First-principles data

NbVC (niobium vanadium carbide) (P3m1, no. 156) by SevenNet-l3i5 (machine-learned potential) -> single-crystal elastic constant C44 68.61 GPa
ordered GaAs₀.₅Sb₀.₅ (P3m1, no. 156), Asᵢ⁰, pure-element reservoirs, 36-atom supercell by LDA (remark: doubtful: it includes the strain energy of another functional's geometry) -> energy of formation 2.02 eV
ordered Si₀.₅Ge₀.₅ (I4̄m2, no. 119), As_Ge (next to 2 Ge and 2 Si), 6.67% As substitution by GFN1-xTB (tight binding) -> calculated widest gap in the density of states around E_F 0.412 eV, calculated energy gap between occupied and unoccupied states 0.000 eV [experiment: Si0.5Ge0.5 (alloy, amorphous): optical gap 1.45 eV (film, hydrogenated a-Si,Ge:H, about 50 at.% Ge, glow discharge, Tauc plot)]
BiSb₃S₂Te₄ (Cm, no. 8), V_Te⁰ (site 3 of 4), periodic cell with 30 atoms by PBE+D3(BJ) -> calculated energy gap between occupied and unoccupied states 0.182 eV
rock-salt barium telluride by GLLB-SC -> electron band mass 0.37 mₑ
ordered Ta₀.₅Nb₀.₅C (P6̄m2, no. 187), Sb_Nb, 1 out of 9 by LDA -> DOS near E_F (about ±0.4 eV) 0.574 states/eV per atom
ordered Zr₀.₅Ti₀.₅Si(010) surface (Pmc2₁, no. 26), 10.3 Å thick by PBEsol -> workfunction 3.80 eV
Pb₃ZrTi₂O₉ (lead zirconium titanium oxide) (Pmm2, no. 25), V_Pb⁰ (site 2 of 2), pure-element reservoirs, 30-atom supercell by PBE -> energy of formation 3.75 eV
InGaSe2 (P63mc), sheet, 2 layers by LDA+SOC (remark: doubtful) -> electron affinity (EA) 5.10 eV
orthorhombic platinum silicide(001) surface, 11.8 Å thick by optB86b-vdW -> workfunction 4.88 eV [experiment: PtSi (Pnma): work function 5.4 eV (300 K)]
In3GaTe4 (P-1) by PBE -> DOS near E_F (about ±0.4 eV) 0.413 states/eV per atom
Hf₂AsO₂Br (P2₁, no. 4) by PBE -> formation enthalpy -2.13 eV/atom
rock-salt niobium carbide(110) surface, 11.0 Å thick by PBE (remark: doubtful: it includes the strain energy of another functional's geometry) -> surface energy γ 3.00 J/m2 [experiment: NbC (Fm-3m): mean surface energy 2.35 J/m²]
MoGeSi (I4mm, no. 107) by r2SCAN -> bulk modulus B 196 GPa
YMgBiSb (yttrium magnesium bismuth antimonide) (P4/nmm, no. 129), V_Mg⁰, periodic cell with 32 atoms by PBE -> mean outward displacement of first-shell atoms from the defect site -0.095 angstrom, largest displacement of a host atom 0.178 angstrom
tin monosulfide (SnS) (Pnma, no. 62), (010) surface, 8.0 Å thick by PBEsol -> ionisation energy 5.13 eV [experiment: SnS (Pnma): ionisation energy 4.71 eV (single crystal, 300 K, XPS)]